- Cl2 F2 K3 Rb1 [#6]: r²SCAN (remark: doubtful: it includes the strain energy of another functional's geometry) energy of mixing ΔE_mix (reference states: Rb2FCl and K2FCl, both in space group Pma2) -10.22 meV per atom